Simulation summary

HSE predicts that interstitial N in a stack of orthorhombic Hf0.5Zr0.5O2 between TiN(111) electrodes (1.4 Å from the electrode's outer plane at interface 1, 6.3×10¹³ per cm²) (remark: one site in one model; run without spin) has an electrons donated by the defect to the electrode (Bader) of -0.96 and a net atomic charge of N from Bader analysis of -1.86 e.
LAK predicts that an O vacancy in a stack of monoclinic HfO2(010) sandwiched between TiN(001) electrodes (2.0 Å from the outermost atomic plane of the electrode at interface 1, coordinated by 3 Hf and 1 Ti, 9.4×10¹³ cm⁻²) (remark: one site in one model) has an electrons donated by the defect to the electrode (Bader) of 0.21.
GGA-PBEsol predicts that La_Si in the Mo(110)/a-SiO2/Mo(110) stack with 1.8 excess O per nm² (in the a-SiO2 dielectric, 3.9 Å from the terminating plane of the electrode at interface 1, first shell of 4 O, density per area 8.9×10¹³ cm⁻²) (remark: one site in one model; the defect moves or rebonds away from this site) has an electrons donated by the defect to the electrode (Bader) of -0.39 and a net atomic charge of La from Bader analysis of 2.12 e.
GGA-PBEsol gives H on O's site in a stack of amorphous HfO2 and amorphous SiO2 between TiN(001) electrodes with 1.7 more O per nm² (site 2.1 Å from the electrode's outer plane (interface 1, amorphous HfO2), 2 Hf + 1 Ti neighbours, 8.6×10¹³ /cm²) (remark: one site in one model) an electrons donated by the defect to the electrode (Bader) of 0.44 and a net atomic charge of H from Bader analysis of -0.61 e.
HSE predicts that interstitial O in a metal/insulator/metal stack of amorphous HfO2 between W(110) electrodes, with 6.2 more O per nm² (1.3 angstrom from the electrode's outer atomic plane at interface no. 1, 8.8×10¹³ per square centimetre) (remark: one site in one model) has an electrons donated by the defect to the electrode (Bader) of -1.02 and a net atomic charge of O from Bader analysis of -1.17 e.
LAK gives interstitial B in a stack of amorphous SiO2 between Ru(0001) electrodes with 1.1 more O per nm² (1.4 Å from the electrode's outer plane at interface 1, 10.5×10¹³ per cm²) (remark: one site in one model) an electrons donated by the defect to the electrode (Bader) of 0.52 and a net atomic charge of B from Bader analysis of 0.79 e.
GGA-PBEsol predicts that interstitial oxygen in an a-HfO2 stack contacted on both sides by Ti3AlC(001) electrodes (1.2 angstrom from the electrode's outer atomic plane at interface no. 1, 7.2×10¹³ per square centimetre) (remark: one site in one model) has an electrons donated by the defect to the electrode (Bader) of -1.06 and a net atomic charge of O from Bader analysis of -1.46 e.
r²SCAN gives N on O's site in a stack of orthorhombic Hf0.5Zr0.5O2 between W(001) electrodes with 6.0 more O per nm² (1.3 Å from the outermost atomic plane of the electrode at interface 2, coordinated by 1 Hf and 2 W, 7.5×10¹³ cm⁻²) (remark: one site in one model) an electrons donated by the defect to the electrode (Bader) of -0.21, a shortest bond distance from the N atom, to a neighboring W of 1.94 angstrom and a net atomic charge of N from Bader analysis of -1.50 e.
GGA-PBEsol gives interstitial fluorine in an m-ZrO2(010) stack contacted on both sides by TiN(001) electrodes (1.9 angstrom from the electrode's outer atomic plane at interface no. 1, 9.2×10¹³ per square centimetre) (remark: one site in one model; the defect moves or rebonds away from this site) an electrons donated by the defect to the electrode (Bader) of -0.38 and a net atomic charge of F from Bader analysis of -0.77 e.
HSE gives interstitial oxygen in an a-HfO2 stack contacted on both sides by TaN(001) electrodes (distance 6.6 Å to the electrode's outermost atomic plane, interface 1, in the a-HfO2 layer, 8.0×10¹³ cm⁻²) (remark: one site in one model; the defect moves or rebonds away from this site) an electrons donated by the defect to the electrode (Bader) of -0.44, a shortest bond distance from the O atom, to a neighboring Hf of 2.03 angstrom and a net atomic charge of O from Bader analysis of -1.38 e.
HSE predicts that O interstitial in a TiN(001)/amorphous SiO2/TiN(001) stack with 1.7 additional O per nm² (2.0 angstrom from the electrode's outer atomic plane at interface no. 1, 8.6×10¹³ per square centimetre) (remark: one site in one model) has an electrons donated by the defect to the electrode (Bader) of -1.14 and a net atomic charge of O from Bader analysis of -1.30 e.
GGA-PBEsol predicts that H interstitial in an Mo(110)/amorphous Al2O3/Mo(110) stack (1.3 angstrom from the electrode's outer atomic plane at interface no. 1, 8.9×10¹³ per square centimetre) (remark: one site in one model) has an electrons donated by the defect to the electrode (Bader) of -0.28 and a net atomic charge of H from Bader analysis of -0.44 e.
HSE gives O interstitial in a TaN(001)/amorphous Al2O3/TaN(001) stack with 4.8 additional O per nm² (1.7 angstrom from the electrode's outer atomic plane at interface no. 1, 8.0×10¹³ per square centimetre) (remark: one site in one model) an electrons donated by the defect to the electrode (Bader) of -1.06 and a net atomic charge of O from Bader analysis of -1.37 e.
GGA-PBEsol gives interstitial O in a stack of amorphous Al2O3 between Ru(0001) electrodes (1.4 Å from the electrode's outer plane at interface 1, 10.5×10¹³ per cm²) (remark: one site in one model) an electrons donated by the defect to the electrode (Bader) of -0.95 and a net atomic charge of O from Bader analysis of -1.28 e.
GGA-PBEsol gives Nb on Hf's site in a stack of amorphous HfO2 between Ru(0001) electrodes (2.5 Å from the electrode's outer plane at interface 1, at a site bonded to 5 O + 3 Ru, 10.5×10¹³ per cm²) (remark: one site in one model) an electrons donated by the defect to the electrode (Bader) of 0.01 and a net atomic charge of Nb from Bader analysis of 2.17 e.